Calculations on the (112̄0) surface plane of MgNi₄P₂ (R3̄m) (3.8 Å film) with PET-OMat-S (machine-learned potential) yield a surface energy of 1.28 J/m².

With DFT (PBEsol), we obtain for the (001) surface plane of Ra₂GeO₄ (I4/mmm) (6.7 Å film) a surface energy of 0.25 J/m².

With HISS, we obtain for the (010) surface plane of EuIrSn₂ (Cmcm) (11.0 Å film) (remark: doubtful: it includes the strain energy of another functional's geometry) a surface energy of 0.72 J/m².

With DFT (PBEsol), we obtain for the (110) surface plane of Mo₄Cr₅ (I4/mmm) (12.6 Å film) a surface energy of 2.98 J/m².

With r2SCAN+rVV10, we obtain for the (110) surface plane of Fe₃Co₂ (P4/mmm) (7.9 Å film) (remark: doubtful: it includes the strain energy of another functional's geometry) a surface energy of 3.01 J/m².

With SCAN+rVV10, we obtain for the (110) surface plane of Pd₂AuBi (Fm3̄m) (9.3 Å film) (remark: doubtful: it includes the strain energy of another functional's geometry) a surface energy of 1.00 J/m².

Calculations on the (100) surface of RbK2NbO4 (I-42m) (11.8 Å film) with DFT (r2SCAN) (remark: doubtful: it includes the strain energy of another functional's geometry) yield a surface energy of 0.35 J/m².

Calculations on the (100) surface plane of Ba₂ScO₄ (I4/mmm) (6.2 Å film) with DFT (PBEsol) yield a surface energy of 0.83 J/m².

With DFT (PBEsol), we obtain for the (110) surface plane of Cu₂HgGeS₂Te₂ (Fmm2) (11.6 Å film) a surface energy of 0.39 J/m².

With DFT (r2SCAN), we obtain for the (100) surface plane of strontium orthogermanate (P2₁/m) (10.8 Å film) a surface energy of 0.69 J/m².

With PET-OMat-S (machine-learned potential), we obtain for the (112̄0) surface plane of La₂Rh (R3̄m) (8.5 Å film) a surface energy of 0.78 J/m².

Calculations on the (100) surface plane of Pd₈Al₂Sb (C2/m) (19.8 Å film) with DFT (r2SCAN) yield a surface energy of 1.66 J/m².

Calculations on the (100) surface plane of CdHg₂Zn₂Se₅ (Imm2) (8.3 Å film) with hybrid DFT (HSE06) yield a surface energy of 0.24 J/m².

With SevenNet-0 (machine-learned potential), we obtain for the (112̄0) surface plane of CrTi₂ZrN₄ (R3m) (4.6 Å film) a surface energy of 1.96 J/m².

With DFT (PBEsol), we obtain for the (100) surface plane of CeRu₄Sn₆ (I4̄2m) (10.3 Å film) a surface energy of 1.86 J/m².

With hybrid DFT (HSE06), we obtain for the (100) surface plane of Y₂Sc₃GaN₆ (C2/m) (20.6 Å film) a surface energy of 0.87 J/m².

With DFT (r2SCAN), we obtain for the (001) surface of CsAgSe4 (P212121) (13.9 Å film) a surface energy of 0.13 J/m².

Calculations on the (001) surface of Sr4RhAg (C2/c) (11.5 Å film) with DFT (r2SCAN) yield a surface energy of 0.53 J/m².

Calculations on the (100) surface plane of AgSnMnTe₃ (P2₁/m) (15.1 Å film) with DFT (r2SCAN) (remark: doubtful: it includes the strain energy of another functional's geometry) yield a surface energy of 0.17 J/m².

With DFT (PBEsol), we obtain for the (001) surface plane of Pt₃Si (Pnma) (5.5 Å film) a surface energy of 1.96 J/m².

With hybrid DFT (HSE06), we obtain for the (0001) surface plane of Ta₃Te₄ (P6₃/m) (5.3 Å film) (remark: doubtful: it includes the strain energy of another functional's geometry) a surface energy of 0.73 J/m².

With DFT (PBEsol), we obtain for the (100) surface of In5P3Sb2 (C2) (19.4 Å film) a surface energy of 0.71 J/m².

With hybrid DFT (HSE06), we obtain for the (110) surface plane of Nb₂IrPd (P4/mmm) (4.0 Å film) (remark: doubtful: it includes the strain energy of another functional's geometry) a surface energy of 2.51 J/m².

With PET-MAD-S 1.6 (machine-learned potential), we obtain for the (001) surface plane of IrPt (I4₁/amd) (7.8 Å film) a surface energy of 2.46 J/m².